{"compound": "CoSi2", "space_group": "Fm-3m", "system": "He migration by the interstitial mechanism, on the way He takes a site of Co and pushes that atom out, under 1 bar of He, as if the solution stayed dilute and no compound formed", "method": "PBEsol + harmonic transition-state theory on rescaled r2SCAN geometries and vibrations", "remark": "not checked against measurements; one saddle of the network is mostly a move of host atoms, with an assumed prefactor", "common logarithm of the permeability coefficient in atoms per metre per second at 100 °C": -42.1, "common logarithm of the permeability coefficient in atoms per metre per second at 400 °C": -16.1, "common logarithm of the permeability coefficient in atoms per metre per second at 800 °C": -4.0}
{"compound": "Mo (molybdenum)", "space_group": "Im-3m, #229", "system": "I interstitial migration, at 1 bar I2, assuming a dilute solution and no compound formation", "method": "RPBE + harmonic transition-state theory on rescaled r2SCAN geometries and vibrations", "remark": "not checked against measurements; the small cell strains the interstitial, raising its energy; the small cell strains the saddle, raising its energy", "common logarithm of the permeability coefficient in atoms per metre per second at 100 °C": -134.9, "common logarithm of the permeability coefficient in atoms per metre per second at 400 °C": -67.4, "common logarithm of the permeability coefficient in atoms per metre per second at 800 °C": -36.0}
{"compound": "MoSi2 (moly disilicide)", "space_group": "I4/mmm, #139", "system": "Cl interstitial migration, in-plane (001) diffusion, fastest direction, Cl kicking out Si, 1 bar HCl / 1 bar H2, dilute-solution limit without compound formation", "method": "r2SCAN + harmonic transition-state theory", "remark": "not checked against measurements; one saddle of the network is mostly a move of host atoms, with an assumed prefactor", "common logarithm of the permeability coefficient in atoms per metre per second at 100 °C": -124.3, "common logarithm of the permeability coefficient in atoms per metre per second at 400 °C": -61.1, "common logarithm of the permeability coefficient in atoms per metre per second at 800 °C": -31.7}
{"compound": "Pd (palladium)", "space_group": "Fm-3m, #225", "system": "I interstitial migration, at 1 bar I2, assuming a dilute solution and no compound formation", "method": "r2SCAN + harmonic transition-state theory", "remark": "not checked against measurements; run without spin, though r2SCAN would give the crystal moments; the small cell strains the interstitial, raising its energy; the small cell strains the saddle, raising its energy; one saddle of the network is mostly a move of host atoms, with an assumed prefactor", "common logarithm of the permeability coefficient in atoms per metre per second at 100 °C": -45.5, "common logarithm of the permeability coefficient in atoms per metre per second at 400 °C": -17.0, "common logarithm of the permeability coefficient in atoms per metre per second at 800 °C": -3.7}
{"compound": "AlTi2N", "space_group": "P63/mmc, #194", "system": "C interstitial migration, C on the N site with that N atom displaced, fastest direction, in the (001) plane, 1 bar each of CH4 and H2, dilute limit, no compound formation", "method": "RPBE + harmonic transition-state theory on rescaled r2SCAN geometries and vibrations", "remark": "not checked against measurements; the lowest interstitial has a host atom off its site, which may take a high barrier to reach; in the undisturbed crystal it would dissolve less, bind to vacancies more strongly and perhaps move faster; reaching this path from the most stable site may cost more; beyond the dilute limit, so only a formal value", "common logarithm of the permeability coefficient in atoms per metre per second at 800 °C": 12.1}
{"compound": "TiSi2 (titanium disilicide)", "space_group": "Cmcm, #63", "system": "Cl interstitial migration, migration through the Si site with Cl kicking out its occupant, in the [001] direction of maximum diffusivity, HCl/H2 atmosphere at 1 bar per gas, extrapolated from infinite dilution without compound formation", "method": "RPBE + harmonic transition-state theory on rescaled r2SCAN geometries and vibrations", "remark": "not checked against measurements; one hop wasn't confirmed by a DFT saddle, so a barrier may be higher; reaching this path from the most stable site may cost more", "common logarithm of the permeability coefficient in atoms per metre per second at 100 °C": -86.3, "common logarithm of the permeability coefficient in atoms per metre per second at 400 °C": -40.1, "common logarithm of the permeability coefficient in atoms per metre per second at 800 °C": -18.5}
{"compound": "Nb4N3", "space_group": "I4/mmm, #139", "system": "F interstitial migration, F on the N site with that N atom displaced, fastest direction (nearly isotropic), 1 bar each of HF and H2, dilute limit, no compound formation", "method": "r2SCAN+rVV10 + harmonic transition-state theory on rescaled r2SCAN geometries and vibrations", "remark": "not checked against measurements; the lowest interstitial has a host atom off its site, which may take a high barrier to reach", "common logarithm of the permeability coefficient in atoms per metre per second at 100 °C": -46.3, "common logarithm of the permeability coefficient in atoms per metre per second at 400 °C": -17.4, "common logarithm of the permeability coefficient in atoms per metre per second at 800 °C": -3.9}
{"compound": "Pt", "space_group": "Fm-3m", "system": "Br migration by the interstitial mechanism, under 1 bar each of HBr and H2, as if the solution stayed dilute and no compound formed", "method": "r2SCAN+rVV10 + harmonic transition-state theory on rescaled r2SCAN geometries and vibrations", "remark": "not checked against measurements; run without spin, though r2SCAN would give the crystal moments; the small cell strains the interstitial, raising its energy; the small cell strains the saddle, raising its energy", "common logarithm of the permeability coefficient in atoms per metre per second at 100 °C": -88.8, "common logarithm of the permeability coefficient in atoms per metre per second at 400 °C": -41.7, "common logarithm of the permeability coefficient in atoms per metre per second at 800 °C": -19.7}